SCAN+rVV10 run on CdZn₂SSe₂ (I4̄m2, No. 119) finished: calculated band gap = 1.45 eV
optB88-vdW run on Ti₁₀Sn₇ intermetallic (P3̄1m, No. 162), Hf-for-Ti substitution (14-fold site), substituted fraction x = 1/20 finished: density of electronic states g(E) within roughly 0.4 eV on either side of the Fermi level = 0.909 states/eV per atom
PET-MAD-S 1.6 (machine-learned potential) run on La2HfRh4Ge3 (P-4m2), neutral Hf-on-Rh antisite (site 2 of 3), 30-atom cell, from the pure elements finished: defect formation energy = 1.38 eV
DFT-r2SCAN run on Rb₂OsCl₄Br₂ (I4/mmm, No. 139) finished: cell volume per atom = 29.1 Å³/atom
r²SCAN+SOC run on zinc niobium fluoride (ZnNbF₆) (R3̄, No. 148), neutral F self-interstitial, 32-atom supercell, elemental reference states (remark: doubtful: it includes the strain energy of another functional's geometry) finished: defect formation energy = -4.09 eV
DFT-PBEsol run on copper titanium antimonide (CuTi₂Sb₃) (P4̄m2, No. 115), As-for-Sb substitution (5-fold site), substituted fraction x = 1/12 finished: substitutional energy = -0.32 eV
DFT-r2SCAN run on lanthanum copper cobalt germanide (La₂CuCoGe₄) (Pm, No. 6) finished: density of electronic states g(E) within roughly 0.4 eV on either side of the Fermi level = 0.430 states/eV per atom
MACE-MPA-0+D3(BJ) (machine-learned potential) run on GeC (P2/m, No. 10), neutral O in an interstitial position, 32-atom host supercell, Ge-rich regime finished: defect formation energy = -2.07 eV
DFT-HSE06 run on Co₂PdNi intermetallic (I4̄m2, No. 119), (100) slab, 5.4 Å thick layer (remark: doubtful: it includes the strain energy of another functional's geometry) finished: γ_surf = 1.40 J/m2
DFT-PBEsol run on Ag₂Al intermetallic (C2/c, No. 15), (001) slab, 11.5 Å thick layer finished: E_vac − EF = 4.71 eV
DFT-HSE06 run on iridium silicide (Ir₃Si) (I4/mcm, No. 140), Pd-for-Ir substitution (13-fold site), substituted fraction x = 1/24 (remark: doubtful: it includes the strain energy of another functional's geometry) finished: substitutional energy = 0.47 eV
PET-MAD-S 1.6 (machine-learned potential) run on Sr₃Ag₂Ga₇ intermetallic (C2/m, No. 12), neutral Ga vacancy (7-fold site), 36-atom supercell, elemental reference states finished: defect formation energy = 0.88 eV
r²SCAN+rVV10 run on strontium lead germanide (Sr₂PbGe₂) (Cmmm, No. 65) finished: cell volume per atom = 28.5 Å³/atom
PBEsol+DMFT run on calcium manganese iron carbide (CaMnFeC₂) (Fdd2, No. 43) finished: largest long-lived d-shell local moment in the paramagnetic state = 0.434 Bohr magnetons, largest instantaneous d-shell magnetic moment = 1.902 Bohr magnetons, effective mass enhancement = 1.455
DFT-HSE06 run on NaO₂Br (P2₁/c, No. 14), Cl-for-Br substitution, x_Cl = 25% finished: cell length a = 4.492 Å, unit-cell parameter b = 11.34 Å, lattice parameter c = 6.524 Å, average bond length at the dopant site (2 nearest neighbors) = 1.557 Å, change in cell volume per atom = 2.367 %
MS-B86bl run on Y₃Pd₂ intermetallic (P4/mbm, No. 127), neutral Y self-interstitial, 30-atom host supercell, Pd-rich regime (remark: doubtful: it includes the strain energy of another functional's geometry) finished: defect formation energy = 4.00 eV
DFT-PBEsol run on Sc2Pd5Al (Pbam), Pt substituting for Pd (next to 2 Al, 7 Pd and 4 Sc), 1 in 20 finished: substitutional energy = -0.46 eV
Stillinger-Weber (force field) run on Cd₂Hg₂STe₃ (R3m, No. 160) (remark: without LO-TO splitting) finished: highest phonon wavenumber at q = 0 (without LO–TO splitting) = 315 cm-1
DFT-PBEsol run on yttrium iron germanide (YFe₄Ge₂) (P4₂/mnm, No. 136), (100) slab, 3.6 Å thick layer finished: γ_surf = 2.03 J/m2
SevenNet-0 (machine-learned potential) run on Co₆HfZrTiSi₆ (Fmm2, No. 42) finished: E_form = -0.76 eV atom⁻¹
DFT-r2SCAN run on K3ZnF6 (I4/m), neutral F interstitial, 30-atom cell, from the pure elements finished: defect formation energy = 0.48 eV
r²SCAN+SOC run on Sc₃Sb₂S (112̄0) surface (P3̄m1, No. 164), 5.9 Å thick layer finished: density of electronic states g(E) within roughly 0.2 eV on either side of the Fermi level = 0.461 states/eV per atom
optPBE-vdW run on ScHfRhZn (P4mm), (110) surface, 6.9 Å film finished: E_vac − EF = 4.06 eV
DFT-PBEsol run on Ca₃STe₂ (P3̄m1, No. 164), neutral O in an interstitial position, 24-site supercell finished: displacement d_max of the most displaced host atom = 0.546 Å
DFT-HSE06 run on magnesium vanadium oxide (MgVO₃) (Cmcm, No. 63), C-for-O substitution (4-fold site), substituted fraction x = 1/18 finished: calculated maximum gap around the Fermi energy = 2.746 eV, calculated HOMO-LUMO gap = 2.746 eV, cell spin magnetic moment = 4 Bohr magnetons, largest on-site spin moment = 0.783 Bohr magnetons
DFT-r2SCAN run on Mg2Zr2Zn, (001) film, about 10 Å thick (on the ordered crystal's own axes), with Cd for the outermost Mg finished: density of electronic states g(E) within roughly 0.2 eV on either side of the Fermi level = 0.624 states/eV per atom
DFT-r2SCAN run on titanium niobium gallium carbide (TiNbGaC) (P3̄m1, No. 164), neutral C vacancy (next to 6 Nb), 32-atom supercell, elemental reference states finished: defect formation energy = 2.97 eV
WC run on Ag3Cu (P4/mmm), (110) surface, 6.0 Å film (remark: doubtful) finished: density of electronic states g(E) within roughly 0.2 eV on either side of the Fermi level = 0.383 states/eV per atom
r²SCAN+D3(BJ) run on W₃VS₅Se₃ (P3m1, No. 156) finished: cell length a = 3.216 Å, lattice parameter c = 25.16 Å
HSE12s run on SrAgAl6 (P4/mmm) finished: calculated band gap = 0.00 eV
DFT-r2SCAN run on barium hafnium zirconium oxide (Ba₂HfZr₂O₈) (C2/m, No. 12) finished: average nearest-neighbor distance around Hf (CN = 6) = 2.083 Å, average nearest-neighbor distance around Zr (CN = 6) = 2.132 Å
DFT (LDA) run on molybdenum vanadium selenide (Mo₂VSe₆) (Cm, No. 8), neutral vanadium self-interstitial, 27-site supercell finished: density of electronic states g(E) within roughly 0.4 eV on either side of the Fermi level = 0.173 states/eV per atom, spin polarization around the Fermi energy = 47.24 %, cell spin magnetic moment = 2.157 Bohr magnetons, largest on-site spin moment = 2.029 Bohr magnetons